compound; symmetry; theory; computed band gap [eV]
Ca2SF2; P-3m1; DFT-LDA; 3.40